Simulation summary

In the lab, PrBa2SbO6 (Fm-3m) shows a density of 6.676 g/cm³. PrBa2SbO6 in Fm-3m was studied in r2SCAN (remark: 4f levels left out), where its energy above hull equals 8 meV/atom, its density equals 6.52 g/cm³ and its formation energy with spin-orbit coupling equals -2.816 eV/atom.